Formula  System  Theory  Remark  Result
beta-CSi  substitutional Pt impurity at the Si site  DFT-HSE06  -  zero phonon line (hole capture at charge 0) 1.22 eV; relaxation energy (hole capture at charge 0) 0.29 eV; mean phonon energy (hole capture at charge 0) 81 meV; lower bound on the Huang Rhys factor (hole capture at charge 0) 3.6; classical barrier to nonradiative capture (hole capture at charge 0) 0.73 eV; emission peak if radiative (hole capture at charge 0) 0.93 eV
monoclinic HfO2  substitutional La impurity at the Hf site  r2SCAN with HSE06 band edges + a polaron self-interaction correction  a charge may not be stable; this method missed its lab check on levels  zero phonon line (electron capture at charge 0) 4.89 eV; relaxation energy (electron capture at charge 0) 1.23 eV; mean phonon energy (electron capture at charge 0) 54 meV; lower bound on the Huang Rhys factor (electron capture at charge 0) 22.7; classical barrier to nonradiative capture (electron capture at charge 0) 2.71 eV; emission width at 300 K (electron capture at charge 0) 0.69 eV